First-principles data

We ran r2SCAN, of the electrons alone, at long wavelengths on Pt2S3Tl [P-3m1] and found that its birefringence is 0.389.

When Li2O6TeZr [R3] is calculated with HSE06, of the electrons alone, at long wavelengths, the birefringence is 0.036 and the index of refraction is 1.940.

We ran r2SCAN, of the electrons alone, at long wavelengths on BrO5ScZr2 [Pmn21] and found that its birefringence is 0.136 and its index of refraction is 2.109.

We ran r2SCAN, of the electrons alone, at long wavelengths on BeF3Li [R-3] and found that its birefringence is 0.018 and its index of refraction is 1.251. In experiments on BeF3Li (phase not stated), the refractive index is 1.35.

When ordered Zr0.5Ti0.5S2 [P2/m] is calculated with r2SCAN, of the electrons alone, at long wavelengths, the birefringence is 1.142 and the index of refraction is 3.320.

We ran r2SCAN, of the electrons alone, at long wavelengths on AsBa3K3P2 [Imm2] and found that its birefringence is 0.000 and its index of refraction is 2.344.

We ran HSE06, of the electrons alone, at long wavelengths on bismoclite (BiOCl) [P4/nmm] and found that its birefringence is 0.388 and its index of refraction is 2.215. Experimentally, it has a size of the birefringence of 0.03 (bismoclite, at 589 nm) and a refractive index of 2.15 (tetragonal, E0_1 type, at 589 nm).

We ran HSE06, of the electrons alone, at long wavelengths on BiBrO2Sr [Cmcm] and found that its birefringence is 0.145 and its index of refraction is 1.980.

We ran r2SCAN, of the electrons alone, at long wavelengths on Rb2TeI2Br4 [I4/m] and found that its birefringence is 0.192 and its index of refraction is 2.071.

We ran HSE06, of the electrons alone, at long wavelengths on KAsO2 [Ama2] and found that its birefringence is 0.157 and its index of refraction is 1.692.

When LiBr3·2H2O [P1] is calculated with r2SCAN, of the electrons alone, the birefringence is 0.617 and the index of refraction is 1.804.

We ran r2SCAN, of the electrons alone on BrSeY [Pmmn] and found that its birefringence is 0.357 and its index of refraction is 2.156.

We ran r2SCAN, of the electrons alone, at long wavelengths on BiBr3 [P21/c] and found that its birefringence is 0.388 and its index of refraction is 2.229.

When IO4Y [P2/c] is calculated with HSE06, of the electrons alone, at long wavelengths, the birefringence is 0.348 and the index of refraction is 2.215.

We ran r2SCAN, of the electrons alone, at long wavelengths on K2MoO2S2 [C2/c] and found that its birefringence is 0.333 and its index of refraction is 1.871.

When PbMgSe2 [P3m1] is calculated with r2SCAN, of the electrons alone, the birefringence is 0.121 and the index of refraction is 2.639.

When LiLuO2 [I41/amd] is calculated with HSE06, of the electrons alone, at long wavelengths, the birefringence is 0.014 and the index of refraction is 1.855.

When AuLiS [Cmme] is calculated with r2SCAN, of the electrons alone, at long wavelengths, the birefringence is 0.453.

When Br2Pb2Se [Pnma] is calculated with r2SCAN, of the electrons alone, at long wavelengths, the birefringence is 0.224 and the index of refraction is 2.776.

We ran HSE06, of the electrons alone, at long wavelengths on MgF2 [Pa-3] and found that its birefringence is 0.000 and its index of refraction is 1.420. In the lab, MgF2 (P42/mnm) shows a size of the birefringence of 0.012 (single crystal, at 589.3 nm) and a refractive index of 1.38 (at 500 nm).

When BrNZr [P4/nmm] is calculated with r2SCAN, of the electrons alone, at long wavelengths, the birefringence is 0.554 and the index of refraction is 2.437.

We ran r2SCAN, of the electrons alone, at long wavelengths on B2Ba3C4N4 [C2/m] and found that its birefringence is 0.646 and its index of refraction is 2.285.

When BiSbTeSe2 [R3m] is calculated with r2SCAN, of the electrons alone, at long wavelengths, the birefringence is 1.233 and the index of refraction is 4.710.

We ran r2SCAN, of the electrons alone, at long wavelengths on NaN3 [R-3m] and found that its birefringence is 0.407 and its index of refraction is 1.515. Measurements on NaN3 (R-3m) find a size of the birefringence of 0.36 (at 589 nm) and a refractive index of 1.52 (along c).

We ran r2SCAN, of the electrons alone, at long wavelengths on Ag2KP [P4/nmm] and found that its birefringence is 1.057 and its index of refraction is 2.903.

We ran r2SCAN, of the electrons alone, at long wavelengths on senarmontite (O3Sb2) and found that its birefringence is 0.000 and its index of refraction is 2.100. In experiments on it, the refractive index is 2.087 (senarmontite, at 589 nm). In experiments on O3Sb2 (valentinite, Pccn), the size of the birefringence is 0.17 (single crystal).

We ran r2SCAN, of the electrons alone, at long wavelengths on TaOI2 [C2/m] and found that its birefringence is 0.559 and its index of refraction is 2.544.

When Hf2I4N2Pt [C2/m] is calculated with r2SCAN, of the electrons alone, the birefringence is 0.589 and the index of refraction is 2.401.

When Na2PtS2 [C2/m] is calculated with r2SCAN, of the electrons alone, at long wavelengths, the birefringence is 0.951 and the index of refraction is 2.350.

When MgO4S [Cmcm] is calculated with r2SCAN, of the electrons alone, at long wavelengths, the birefringence is 0.014 and the index of refraction is 1.589. Experimentally, it has a refractive index of 1.56 (orthorhombic, at 589 nm, single value).

When Cl4GaNa [I-42m] is calculated with r2SCAN, of the electrons alone, at long wavelengths, the birefringence is 0.006 and the index of refraction is 1.625.

We ran r2SCAN, of the electrons alone, at long wavelengths on As4GeS4 [I41/a] and found that its birefringence is 0.176 and its index of refraction is 2.776.